crystal & symmetry & case & theory & result \\
\hline
TiSn2S6 & - & isolated sheet, +0.75% biaxial strain in its plane & LDA & theoretical energy band gap 0.47 eV \\
PbTi2SnO6 & P4/mmm & - & PBEsol & length of lattice vector a 3.912 angstrom; c 7.822 angstrom; density 7.182 g/cc; nearest-neighbor distance averaged over all atoms 2.114 angstrom \\
VNbO4 & P21 & spins ferromagnetic & PBE & average volume per atom 11.2 Å³ per atom \\
SnSi7C8 & P3m1 & - & HSE06@PBE & theoretical energy band gap 1.69 eV \\